First-principles data

* Si(100)-(2×1) with coadsorbed OH and H (one pair per dimer, all OH along one edge of the dimer row), band of the bend of OH bonded to Si (2 modes per cell) at the reacting site before the step O-H* + MoO2Cl2 → O-MoO2Cl* + HCl, 1.2 nm² supercell: GGA-PBEsol (remark: not checked against measurements) infrared intensity (per cell, field normal to the surface) 25 km/mol
* α-quartz SiO₂(10-10) with a vicinal silanol density of 7.6 nm⁻², band of the O-H stretch of weakly hydrogen-bonded OH bonded to Si (one mode per cell) at the reacting site before the step O-H* + SiMe3(NMe2) → O-SiMe3* + HNMe2, 1.3 nm² supercell: GGA-PBEsol (remark: not checked against measurements; rough, from few k-points) infrared intensity (per cell, summed over both in-plane directions) 850 km/mol
* β-Si₃N₄(0001) with 6.0 NH₂/nm² and 6.0 NH/nm², band of the bend of NH bonded to two Si (the 2nd highest in wavenumber of 3 such; 2 modes per cell) at the reacting site after the step N-H* + Si(nPr)Cl3 → N-Si(nPr)Cl2* + HCl, 1.5 nm² supercell: r²SCAN+rVV10 (remark: not checked against measurements; the product may have lower forms) infrared intensity (per cell, field normal to the surface) 10 km/mol
* bare Ru(0001), band of the rock of CH2 bonded to C and three Ru (one mode per cell) at the reacting site after the step ZnEt2 → ZnEt* + Et*, 1.0 nm² cell: r²SCAN+rVV10 (remark: not checked against measurements; the product may have lower forms) infrared intensity (per cell, field normal to the surface) 0.0 km/mol